{"formula": "4H-SiC", "sg": "P63mc", "case": "As on Si's site next to a vacancy of C, 4H polytype, charge 0, spin 1/2, on the hexagonal site of Si and the quasi-cubic site of C, about Cs symmetry, nucleus: C with 4 Si at 1.87 to 1.90 Å, 1.88 Å from the atom with the most spin, mean of 2 alike", "xc": "PBEsol on HSE06 geometries", "isotropic ¹³C hyperfine coupling a [MHz]": 24.5, "axial ¹³C hyperfine coupling b (A∥ = a + 2b) [MHz]": 3.36, "net spin on the atom (in its Voronoi cell) [electrons]": 0.040}